Computed values

Crystal	Space group	Functional	Volume [Å³/atom]
MgBeGe2As4	I-4	r2SCAN meta-GGA	22.2